First-principles data

LDA predicts that Ag₁₂MoCr₂ (I4/m) (remark: doubtful: it includes the strain energy of another functional's geometry) has a formation energy of 0.35 eV per atom.
MN15 gives tetragonal perovskite TiBaO₃ (+1.8% [100]/[001] shear strain) a theoretical bandgap of 5.26 eV. In experiments on TiBaO3 (P4mm), the band gap is 3.3 eV (n-type).
LDA gives Ba2LuBiO6 (Fm-3m) (remark: doubtful: it includes the strain energy of another functional's geometry) an energy difference ΔE with respect to the R-3 phase of 4.99 meV atom⁻¹.
PET-MAD-S 1.6 (machine-learned potential) gives Ag₂CaBaTe₂F₂ (P4mm) a frequency of the lowest Γ-point optical mode (negative values denote imaginary frequencies) of 52.71 cm-1.
MACE-MPA-0 (machine-learned potential) predicts that Ru₅Ag₄ (I4/mmm) (remark: without LO-TO splitting) has an ω_max(Γ) of 190 cm-1.
PET-OMat-S (machine-learned potential) predicts that ReCuPb₂O₆ (Fm-3m) has an elastic tensor component C11 of 93.68 GPa, an elastic tensor component C12 of 134.5 GPa and an elastic tensor component C44 of 37.70 GPa.
LDA gives CoI3 (C2/m) (-1.6% uniaxial strain along [010]) a hole conductivity effective mass (directional harmonic mean) of 1.241 m_0, an energy relative to the unstrained structure of 1.596 meV atom⁻¹ and a uniaxial stress σ (positive in tension) of -1.184 GPa.
PET-OMat-S (machine-learned potential) gives In₆N₂P₃As (Cm) a θD from the mean sound velocity of 283.1 K.